DFT results

At the HSE level, a F-43m AlSb(110)/I-42d AgAlTe2(110) heterostructure, fit 3 (remark: this method missed its lab check) shows a valence-band offset (film minus the substrate) of 0.51 eV and a conduction-band offset (film minus the substrate) of 0.10 eV.
At the r2SCAN+rVV10 level, a P6_3/mmc Ti2InN(0001)/Pcca BiGaO3(001) stack (remark: this method failed a lab check: work of separation) shows an interface separation energy of 2.88 J m-2.
According to r²SCAN, the NiGe/InP(110) contact has a γ_int of 0.87 J m-2.
According to r2SCAN+rVV10, a Pm-3m LaAlO3(110) (distorted by relaxation)/Fm-3m Pd(110) stack (remark: this method missed its lab check) has an electronic contribution to the film's out-of-plane dielectric constant of 4.47.
According to r2SCAN+rVV10 with HSE06 band edges, P6_3mc AlN(10-10) covered by Pnma Pt2Ge3(100) (remark: this method failed a lab check: a barrier's change between two metals on one substrate) has an electron injection barrier of 3.12 eV and a hole injection barrier of 2.52 eV.
According to r2SCAN+rVV10, a R-3m Sb(0001)/Pm-3m TmTl(110) stack has an interface separation energy of 0.95 J m-2, a smallest cross-interface atomic separation of 3.01 Å and a contact potential difference of 0.22 eV.
At the r2SCAN+rVV10 level, an I-42d SiO2(001) (distorted by relaxation)/Fm-3m ZrN(100) stack (remark: an idealized interface; this method failed its lab check) shows an inverse interfacial capacitance density at fixed ionic positions of 3.9 m²/F and an added EOT (electronic response only) of 1.4 Å.
At the HSE06 + spin-orbit coupling level, the ZnS1−xTex (x = 0.625)–CdS heterointerface, (001) orientation, at the in-plane lattice constant of CdS shows a conduction-band offset (second layer minus the first layer) of -0.940 eV, a valence-band offset (first layer minus the second layer) of 1.179 eV, a computed Eg(first layer) of 1.870 eV and a computed Eg(second layer) of 2.109 eV.
At the a dielectric-dependent hybrid + spin-orbit coupling level, the BaHfxSn1−xO3 (x = 0.75)–LaxBi1−xYO3 (x = 0.5) heterointerface, (001) orientation, at the in-plane lattice constant of BaSnO3 (remark: this method failed a lab check: barrier for electrons) shows a conduction-band offset (second layer minus the first layer) of -0.497 eV.
According to r2SCAN+rVV10, Pm-3m KMnF3(100) on F-43m TaRuSb(100) has an interface separation energy of 1.34 J m-2, a smallest cross-interface atomic separation of 2.03 Å and an interface dipole (ID) of -0.81 eV.
According to r2SCAN with HSE06 band edges, the BeCo–a-ZrO2 interface (remark: a learned potential made the glass; doubtful) has a hole injection barrier of 3.743 eV.
According to r2SCAN+rVV10, Pm-3m ErMg(110) on I-42d ZnSnSb2(110) (remark: this method failed a lab check: work of separation) has an interface separation energy of 1.87 J m-2.
At the HSE06 + spin-orbit coupling level, In0.375Ga0.625P0.375Sb0.625/InP0.9375Sb0.0625 on InP0.9375Sb0.0625(001) shows a valence-band offset (first layer minus the second layer) of 0.718 eV and a computed Eg(second layer) of 1.112 eV.
At the r2SCAN+rVV10 with HSE06 band edges level, Fm-3m MgO(100) covered by P4_2/mnm IrO2(110) (remark: this method failed a lab check: a barrier's change between two metals on one substrate) shows an electron injection barrier of 4.48 eV and a hole injection barrier of 2.21 eV.
According to HSE06 + spin-orbit coupling, the GaSb–Cd0.625Mg0.375Se0.8125Te0.1875 heterointerface, (110) orientation, at the in-plane lattice constant of GaSb has a valence-band offset (first layer minus the second layer) of 1.545 eV, a computed Eg(first layer) of 0.593 eV and a computed Eg(second layer) of 1.860 eV.
According to r2SCAN+rVV10, Zn(0001) on YTaO4(−111) (M′-fergusonite structure) (remark: this method failed a lab check: a work of adhesion's change between two substrates) has a work of interfacial separation per unit area of 0.47 J m-2, a work of adhesion (limited to the metal's work of cohesion) of 0.47 J m-2 and a Young–Dupré contact angle of 101 °.
At the r2SCAN+rVV10 level, a P-31c Ti3O(10-10)/Fm-3m TbN(100) stack shows a smallest cross-interface atomic separation of 1.97 Å and an interface dipole (ID) of 0.39 eV.
According to HSE06 + spin-orbit coupling, Al0.75Ga0.25Sb/In0.75Ga0.25As on AlP0.0625Sb0.9375(001) has a conduction-band offset (second layer minus the first layer) of -1.395 eV, a valence-band offset (first layer minus the second layer) of 0.195 eV, a computed Eg(first layer) of 1.369 eV and a computed Eg(second layer) of 0.169 eV.
At the HSE06 + spin-orbit coupling level, the InxAl1−xSb (x = 0.875)–InxAl1−xSb (x = 0.6875) heterointerface, (001) orientation, at the in-plane lattice constant of InSb shows a conduction-band offset (second layer minus the first layer) of 0.181 eV, a valence-band offset (first layer minus the second layer) of 0.033 eV, a computed Eg(first layer) of 0.234 eV and a computed Eg(second layer) of 0.448 eV.
According to HSE06 + spin-orbit coupling, Si0.9375Sn0.0625/Si0.875Ge0.125 on Si(110) has a conduction-band offset (second layer minus the first layer) of 0.105 eV, a valence-band offset (first layer minus the second layer) of 0.132 eV, a computed Eg(first layer) of 0.778 eV and a computed Eg(second layer) of 1.016 eV.
According to dielectric-dependent PBE0, monolayer MoS2 covered by a-AlO0.6N0.6 (remark: a learned potential made the glass; this method failed its lab check) has a computed insulator band gap of 4.697 eV.
According to r²SCAN, hydrogen in an interstitial site at the Si(001)/SiO2 interface, graded-interface model (1.69×10¹⁴ cm⁻²) (remark: another sort of site lies lower; a lone dopant may differ; an idealized interface; this method failed its lab check) has a solute segregation energy ΔE_seg referenced to a bulk-like site in Si of -0.40 eV and a dopant-induced potential step at the SiO2/Si interface (positive when SiO2 bands rise relative to Si) of -0.28 eV.
According to r2SCAN+rVV10 with dielectric-dependent hybrid r2SCAN band edges, an I-42d MgSiAs2(101)/I-42d AgInS2(101) heterostructure, fit 2 (remark: this method missed its lab check) has a valence-band offset (film minus the substrate) of 0.04 eV and a conduction-band offset (film minus the substrate) of 0.26 eV.
At the r2SCAN+rVV10 level, a P3_121 GeO2(10-10)/P-6m2 WC(11-20) stack (remark: this method missed its lab check) shows a film's static dielectric constant along the surface normal of 6.43.